Crystal & Symmetry & Method & Remark & Result \\
\hline
La5IrGe2 & Pbam & DFT (r2SCAN) & - & states at Fermi level with spin-orbit coupling 0.70 per eV per atom \\
rhombohedral Ga2ScTlBr6 & R3, No. 146 & r²SCAN+rVV10 & - & electrons per atom (filled shells, Ga 4p) 0.9; electrons per atom (filled shells, Br 4p) 5.4; band centre from the valence band top (filled shells, Br 4p) -2.63 eV \\
Sn4Sb2P & R-3m & r²SCAN+rVV10 & - & bulk modulus 51 GPa \\
orthorhombic AuEr2 & Pnma, No. 62 & DFT (r2SCAN) & - & colour CIELAB (L*) 77; colour CIELAB (a*) -2; colour CIELAB (b*) 6; colour CIELAB (C*) 7 \\
monoclinic Ag7Te2S2 & C2/m, No. 12 & DFT (r2SCAN) & - & plasma frequency 2.17 eV; rms Fermi velocity 3.16 ×10⁵ m/s; resistivity times mean free path 36.2 ×10⁻¹⁶ Ω m²; lowest plasma frequency 1.50 eV; highest plasma frequency 2.97 eV; resistivity times mean free path along best axis 22.2 ×10⁻¹⁶ Ω m² \\
monoclinic NiF3 & P2/m, No. 10 & r²SCAN+U+rVV10 & - & electron mass (along a) 2.6 m_e; electron mass (along b) 9.2 m_e \\
monoclinic Sn8Cu2Pt & C2/m, No. 12 & DFT (r2SCAN) & - & computed band gap with spin-orbit coupling 0.00 eV \\
tetragonal Cu5Sc4La & P4/mmm, No. 123 & DFT (r2SCAN) & - & unscreened plasma energy of free electrons 4.71 eV; least unscreened plasma energy over polarisations 3.06 eV; lowest plasmon 12.50 eV; plasmonic quality −ε1/ε2 at 633 nm 0.45; sunlight absorbed by an opaque piece 39 %; daylight through a 10 nm film 46 % \\
Cs3KNp2Se6 & C2/m & r²SCAN+rVV10 & - & formation energy -1.60 eV/atom \\
hexagonal AgLuO2 & P63/mmc, No. 194 & r²SCAN shifted to the HSE06 gap & - & refractive index at long wavelengths 2.10; electronic permittivity 4.42; refractive index at 589 nm 2.17; birefringence at long wavelengths 0.064; birefringence at 589 nm 0.081; Abbe number 22 \\
trigonal In2Pd3Mg & P-3m1, No. 164 & DFT (r2SCAN) & - & wavelength (dip in reflectance) 480 nm; reflectance (dip in reflectance) 26 % \\
monoclinic Sc2I2Br & C2/m, No. 12 & r²SCAN+rVV10 & - & formation energy -1.33 eV/atom \\
orthorhombic CuBi3SrS6 & Pmc21, No. 26 & DFT (r2SCAN) & - & electron density of states mass 0.88 m_e; effective density of conduction states at 300 K 2.1e+19 per cm³; distance to the next conduction band 0.16 eV; hole mass 2.2 m_e; hole density of states mass 3.8 m_e; effective density of valence states at 300 K 1.8e+20 per cm³ \\
C11H11NO3S2 & P-1 & r²SCAN+rVV10 & - & energy above hull 328 meV/atom; cohesive energy 4.75 eV/atom; density 1.58 g/cm³ \\
monoclinic SrLiIBr2 & P21/m, No. 11 & r²SCAN+rVV10 & - & volume 35.6 Å³/atom \\
triclinic C26H34N2O4S4 & P-1, No. 2 & r²SCAN+rVV10 & - & electron density of states mass 2.8 m_e; effective density of conduction states at 300 K 1.2e+20 per cm³; distance to the next conduction band 1.52 eV; hole mass 1.7 m_e; hole density of states mass 2.5 m_e; effective density of valence states at 300 K 9.9e+19 per cm³ \\
TaTe4 & P4/ncc & r²SCAN+rVV10 & - & mean Bader charge (Ta) 1.29 e; mean Bader charge (Te) -0.32 e \\
rhombohedral MgCaAsI & R-3m, No. 166 & r²SCAN+rVV10 & - & distance to the next valence band 0.00 eV \\
rhombohedral MoYbRa2O6 & R-3m, No. 166 & hybrid DFT (HSE06) & - & computed least direct gap 0.40 eV \\
rhombohedral VTl3Sb3Se8 & R-3m, No. 166 & r²SCAN+rVV10 & - & field gradient Vzz (Tl) -9.91 ×10²¹ V/m²; field gradient's asymmetry (Tl) 0.34; field gradient Vzz (V) -0.75 ×10²¹ V/m²; field gradient's asymmetry (V) 0.00; quadrupole coupling size (V) 0.945 MHz; highest NQR line (V) 0.203 MHz \\
cubic MgY3N & Pm-3m, No. 221 & DFT (r2SCAN) & - & mean Bader basin volume (Y) 21.3 Å³; mean Bader basin volume (Mg) 35.3 Å³; mean Bader basin volume (N) 16.9 Å³ \\
La12Co6Te & Im-3 & DFT (r2SCAN) & - & computed band gap 0.00 eV \\
monoclinic ordered CaGa1.5Al0.5 & Cm, No. 8 & DFT (r2SCAN) & - & interband ε2 (0.5 eV) 26; interband ε2 (0.75 eV) 28; interband ε2 (1 eV) 28; interband ε2 (1.25 eV) 26; interband ε2 (1.5 eV) 27; interband ε2 (2 eV) 29 \\
triclinic NaCm(SeO4)2 & P-1, No. 2 & DFT (r2SCAN) & - & sizes of spin moments (with spin-orbit coupling, Cm) 6.28 μB \\
tetragonal Rh2MoZr3 & P4/mmm, No. 123 & DFT (r2SCAN) & - & mean Bader basin volume (Zr) 14.0 Å³; mean Bader basin volume (Mo) 21.7 Å³; mean Bader basin volume (Rh) 22.0 Å³ \\
trigonal KDySe2O8 & P-3, No. 147 & hybrid DFT (HSE06) & 4f levels left out & computed least direct gap 6.09 eV \\
cubic Cu2O4Se & - & r²SCAN+U & - & electrons per atom (filled shells, Cu 3d) 9.2; band centre from the valence band top (filled shells, Cu 3d) -3.24 eV; electrons per atom (filled shells, Se 4p) 2.1; band centre from the valence band top (filled shells, Se 4p) -5.15 eV; electrons per atom (filled shells, O 2p) 5.0; band centre from the valence band top (filled shells, O 2p) -3.20 eV \\
TiV2Pt & Ama2 & DFT (r2SCAN) & metallic, and in good metals electrons carry most of the heat & bulk over shear modulus 1.84; longitudinal sound speed 5.74 km/s; transverse sound speed 3.22 km/s; mean sound speed 3.59 km/s; Debye temperature 439 K; minimum lattice thermal conductivity 1.1 W/(m K) \\
monoclinic AgKRbH3 & P21/m, No. 11 & r²SCAN shifted to the HSE06 gap & - & onset of direct absorption at 1 per μm 3.34 eV; computed onset above band gap 0.12 eV; onset of direct absorption at 10 per μm 3.69 eV; direct absorption at 589 nm 0.00 per μm; efficiency of an ideal solar cell 0.5 μm thick by direct absorption 1.9 % \\
tetragonal In2ZnRh4Sc & P4/mmm, No. 123 & DFT (r2SCAN) & - & absorption of a small sphere in water (400 to 700 nm) 14 μm²/μm³; absorption of a small sphere in water (700 to 1350 nm) 4.8 μm²/μm³ \\
HfZr2Ni2 & P4/mbm & DFT (r2SCAN) & - & electrons per atom (filled shells, Hf 5d) 3.0; band centre from the Fermi level (filled shells, Hf 5d) -1.76 eV; electrons per atom (filled shells, Zr 4d) 3.2; band centre from the Fermi level (filled shells, Zr 4d) -2.14 eV; electrons per atom (filled shells, Ni 3d) 8.8; band centre from the Fermi level (filled shells, Ni 3d) -2.34 eV \\
cubic Ga12NiLu4 & Im-3m, No. 229 & DFT (r2SCAN) & - & plasma frequency 3.27 eV; rms Fermi velocity 6.45 ×10⁵ m/s; resistivity times mean free path 32.2 ×10⁻¹⁶ Ω m² \\